Calculated properties

ordinary Si-Si bond with 2 additional hydrogen atoms close to the interface between SiO$_{2}$ and Si$_{0.75}$Ge$_{0.25}$(001) coherently strained to Si, 1.5 Å from interface 1 on the Si$_{0.75}$Ge$_{0.25}$ side by DFT (r2SCAN) (remark: one site in one model; shallow levels aren't counted; includes a wider rearrangement of the stack; its depth differs with its charge) -> equilibrium defect charge state across the full band gap of Si$_{0.75}$Ge$_{0.25}$ 0.00 e